First-principles data

When a Ga atom (with a share of the trapped electrons; neighbours O at 1.87, 1.92 and 1.93 Å; nearest metal Ga at 2.64 Å; 1.58 Å from the defect) at an O vacancy (charge 0; the missing O was bonded to 3 Ga; nearest metals Ga at 1.6 Å, Ga at 1.7 Å, Ga at 2.4 Å, Zn at 3.0 Å and Zn at 3.4 Å) in Ga-Zn-O in the amorphous phase (Ga:Zn at. ratio 1:1) is calculated with DFT (r2SCAN) (remark: a learned potential made the glass), the gain of s electrons in the atom's sphere (relative to the same atom without the defect) is 0.08. When a Zn atom (with a share of the trapped electrons; neighbours O at 2.02, 2.05 and 2.19 Å; nearest metal Zn at 2.45 Å; 3.25 Å from the defect) at an O vacancy holding one H (charge -1; as H on metal; the missing O was bonded to 2 Ga and 1 Zn; nearest metals Ga at 1.6 Å, Zn at 2.0 Å, Ga at 2.9 Å, Zn at 3.0 Å and Zn at 3.3 Å) in Ga-Zn-O in the amorphous phase (Ga:Zn at. ratio 1:5) is calculated with DFT (r2SCAN) (remark: a learned potential made the glass; metals trap two of the electrons, and in HSE06 such forms are almost never as stable as charge +1), the gain of s electrons in the atom's sphere (relative to the same atom without the defect) is 0.09. We ran DFT (r2SCAN) on an In atom (with a share of the trapped electrons; neighbours O at 2.14, 2.17 and 2.30 Å; nearest metal Zn at 2.74 Å; 1.99 Å from the defect) at an O vacancy with one H 3.0 Å away (charge -1; as H on metal; the missing O was bonded to 2 Ga and 1 Zn; the metals nearest to the vacant site are Zn at 1.8 Å, In at 2.0 Å, In at 2.5 Å, Ga at 3.3 Å and Ga at 3.5 Å) in amorphous phase of In-Ga-Zn-O with 2:3:1 cation stoichiometry (remark: a learned potential made the glass; metals trap two of the electrons, and in HSE06 such forms are almost never as stable as charge +1; includes a lasting rearrangement of the glass) and found that its gain of s electrons in the atom's sphere (relative to the same atom without the defect) is 0.20. When a Zn atom (with a share of the trapped electrons; neighbours O at 2.00, 2.11 and 2.12 Å; nearest metal Zn at 2.53 Å; 1.54 Å from the defect) at an O vacancy with one H 3.5 Å away (charge -1; as H on metal; the missing O was bonded to 3 In and 1 Zn; the metals nearest to the vacant site are Zn at 1.5 Å, Zn at 1.7 Å, Zn at 1.8 Å, Zn at 2.4 Å and Zn at 3.2 Å) in amorphous InGaZnO₄ (a-InGaZnO₄) is calculated with DFT (r2SCAN) (remark: a learned potential made the glass; metals trap two of the electrons, and in HSE06 such forms are almost never as stable as charge +1; includes a lasting rearrangement of the glass), the gain of s electrons in the atom's sphere (relative to the same atom without the defect) is 0.06. When an In atom (with a share of the trapped electrons; neighbours O at 2.10, 2.10 and 2.14 Å; nearest metal Ga at 2.54 Å; 4.96 Å from the defect) at interstitial H (charge -1; as a hydroxyl; nearest metals Ga at 2.4 Å, Ga at 2.4 Å, Ga at 2.5 Å, In at 2.6 Å and Ga at 3.1 Å) in amorphous In-Ga oxide (In:Ga = 1:2) is calculated with DFT (r2SCAN) (remark: a learned potential made the glass; metals trap two of the electrons, and in HSE06 such forms are almost never as stable as charge +1; includes a lasting rearrangement of the glass), the gain of s electrons in the atom's sphere (relative to the same atom without the defect) is 0.16. When an In atom (with a share of the trapped electrons; neighbours O at 2.04, 2.12 and 2.29 Å; nearest metal In at 3.03 Å; 1.57 Å from the defect) at an O vacancy (charge 0; the missing O was bonded to 3 In; nearest metals In at 1.6 Å, In at 1.9 Å, In at 2.1 Å, In at 3.6 Å and In at 3.6 Å) in amorphous In-Zn oxide (In:Zn = 5:1) is calculated with DFT (r2SCAN) (remark: a learned potential made the glass), the gain of s electrons in the atom's sphere (relative to the same atom without the defect) is 0.12. When an In atom (with a share of the trapped electrons; neighbours O at 2.11, 2.11, 2.21, 2.45 and 2.50 Å; nearest metal Ga at 3.05 Å; 3.49 Å from the defect) at interstitial H (charge -1; as a hydroxyl; nearest metals Ga at 2.5 Å, In at 2.7 Å, In at 2.9 Å, In at 2.9 Å and In at 3.0 Å) in amorphous phase of In-Ga-Zn-O with 3:2:1 cation stoichiometry is calculated with DFT (r2SCAN) (remark: a learned potential made the glass; it may ionize in a larger cell; metals trap two of the electrons, and in HSE06 such forms are almost never as stable as charge +1; includes a lasting rearrangement of the glass), the gain of s electrons in the atom's sphere (relative to the same atom without the defect) is 0.08. When a Ga atom (with a share of the trapped electrons; neighbours O at 1.84, 1.87 and 1.90 Å; nearest metal In at 2.63 Å; 1.93 Å from the defect) at an O vacancy (charge 0; the missing O was bonded to 1 In, 1 Ga and 2 Zn; nearest metals In at 1.6 Å, Ga at 1.9 Å, Zn at 2.1 Å, Zn at 2.1 Å and Zn at 3.5 Å) in amorphous phase of In-Ga-Zn-O with 1:3:6 cation stoichiometry is calculated with DFT (r2SCAN) (remark: a learned potential made the glass), the gain of s electrons in the atom's sphere (relative to the same atom without the defect) is 0.07.